Computed values

When a neutral Ti-site vacancy (8-fold site) in Ti5Rh3 (P63/mcm) (32-atom supercell, Ti-rich conditions) is calculated with SCAN (remark: doubtful: it includes the strain energy of another functional's geometry), the ΔE_f is 1.40 eV. When a (11-20)-oriented surface of Ga4AlN2P3 (R3m) (film 5.4 angstroms in thickness) is calculated with SCAN+rVV10, the conduction band minimum below the vacuum level is 4.45 eV. When a (110)-oriented surface of Pt2Ni5Ga2 (C2/m) (film 10.1 angstroms in thickness) is calculated with PBEsol, the workfunction is 5.03 eV. We ran PET-OMat-S (machine-learned potential) on a neutral Co-site vacancy in CoPt2Ni (Pmm2) (vs. pure elements, 32 atoms/cell) and found that its ΔE_f is 1.33 eV. When Ca4PBr5 (C2/m) is calculated with LDA, the theoretical smallest direct gap is 1.991 eV. We ran PBEsol on SrCaCuN (Cmcm) and found that its ΔE_f is -0.45 eV/atom. We ran vdW-DF-cx on a (101)-oriented surface of VIr3In2 (P4/mmm) (film 8.4 angstroms in thickness) (remark: doubtful: it includes the strain energy of another functional's geometry) and found that its surface energy σ is 2.42 J/m2. We ran PET-MAD-S 1.6 (machine-learned potential) on YZn4Ga2 (Cmmm) and found that its lowest zone-center optical phonon frequency (negative if imaginary) is -75.16 cm-1. When Sr2Ag2In (P4/mbm) is calculated with PBEsol, the volume per atom is 27.7 A^3/atom. When a (10-11) slab of zirconium diboride (ca. 13 Å thick) is calculated with PBEsol, the D(E) averaged from about 0.2 eV below to about 0.2 eV above E_F is 0.222 states/eV per atom. When the (001) surface of Pb2CdS3 (Cmcm) (8.7 Å film) is calculated with HSE06, the surface energy σ is 0.20 J/m2. We ran r²SCAN+D3(BJ) on a free-standing 2D crystal of HfZrTaS6 (Cm) (layer count 1) and found that its cleavage energy is 0.37 J/m2. When Y substituting for Ba in Ba2CuO3 (Immm) (1 in 10) is calculated with r²SCAN+SOC (remark: doubtful: the average over energy may be far from the value at the Fermi level itself, and can even change the other way), the D(E) averaged from about 0.4 eV below to about 0.4 eV above E_F is 0.174 states/eV per atom. We ran PBEsol on the (110) surface of MnAgAl2 (P4/mmm) (3.9 Å film) and found that its magnetic moment per atom is 0.76 μB/atom. We ran vdW-DF-cx on a neutral Cs-site vacancy in Cs2TeCl4Br2 (I4/mmm) (vs. pure elements, 36 atoms/cell) (remark: doubtful: it includes the strain energy of another functional's geometry) and found that its ΔE_f is 6.06 eV. We ran optPBE-vdW on BaMg3 (P63/mmc) (remark: doubtful: it includes the strain energy of another functional's geometry) and found that its ΔE_f is -0.01 eV/atom. We ran PET-OMat-S (machine-learned potential) on a neutral Te vacancy in Mg2Cd2S3Te (R3m) (32-atom cell, from the pure elements) and found that its ΔE_f is 2.86 eV. When a (10-10) slab of Ta2Fe3Co (roughly 12 angstroms thick, using the ordered phase's crystallographic axes, outermost iron atoms replaced by molybdenum) is calculated with PBEsol, the magnetic moment per atom is 0.58 μB/atom. We ran HSE06 on a (10-10)-oriented surface of La3Au2Ag3 (P-62m) (film 19.3 angstroms in thickness) and found that its theoretical band-gap energy is 0.00 eV. We ran BEEF-vdW on FeMoCo16 (C2/m) (remark: doubtful) and found that its D(E) averaged from about 0.4 eV below to about 0.4 eV above E_F is 1.188 states/eV per atom, its spin polarisation of the electronic states near the Fermi level is -53.75 % and its largest local magnetic moment (spin contribution) is 2.609 μB. We ran r2SCAN on a Sb-on-S substitution (site 2 of 6) in scandium(III) sulfide (P-1) (1-in-24 replacement) and found that its net spin magnetic moment per cell is 1 μB and its largest local magnetic moment (spin contribution) is 0.376 μB. We ran mBEEF on Sr2LaMg3Pd6Hg3 (F222) (remark: doubtful: it includes the strain energy of another functional's geometry) and found that its ΔE_f is -0.66 eV/atom. When a neutral Co interstitial in Ba3Co4Ge4 (I-43m) (33-atom cell) is calculated with SOGGA, the D(E) averaged from about 0.4 eV below to about 0.4 eV above E_F is 0.838 states/eV per atom. We ran PET-OMat-S (machine-learned potential) on NbNi2Al (P63/mmc) and found that its bulk modulus B_0 is 174 GPa. When TiCo2Al3 (P4/mmm) is calculated with PBEsol, the theoretical band-gap energy is 0.00 eV. When a Pt-on-Pd substitution in ScPd2Zn3 (P6/mmm) (doped with 8.33% platinum) is calculated with r2SCAN, the a is 5.079 Å, the unit-cell edge length c is 4.298 Å, the average of the 12 shortest interatomic distances from the doping site is 2.765 Å and the ΔV_atom/V_atom is 0.030 %. We ran HSE06 on a (001)-oriented surface of CaNiGa4 (Pmma) (film 6.8 angstroms in thickness) (remark: doubtful: it includes the strain energy of another functional's geometry) and found that its surface energy σ is 0.76 J/m2. We ran BEEF-vdW on Sn7Ge6Si3 (P3m1) and found that its D(E) averaged from about 0.4 eV below to about 0.4 eV above E_F is 0.155 states/eV per atom. We ran PBEsol on a (0001)-oriented surface of MnPt3 (P63/mmc) (film 4.5 angstroms in thickness) and found that its D(E) averaged from about 0.2 eV below to about 0.2 eV above E_F is 1.214 states/eV per atom and its largest local magnetic moment (spin contribution) is 3.868 μB. When a (100)-oriented surface of Ag2ZnSiO4 (I-4) (film 9.9 angstroms in thickness) is calculated with MS0 (remark: doubtful: it includes the strain energy of another functional's geometry), the surface energy σ is 0.76 J/m2. We ran HSE12s on a (111)-oriented surface of Na2PdH6 (Fm-3m) (film 8.3 angstroms in thickness) and found that its theoretical smallest direct gap is 4.459 eV. We ran MACE-MPA-0 (machine-learned potential) on pyrite-type platinum dioxide and found that its ΔE_f is -0.56 eV/atom. Measurements on PtO2 (phase not stated) find a formation enthalpy of -134 kJ/mol (298 K).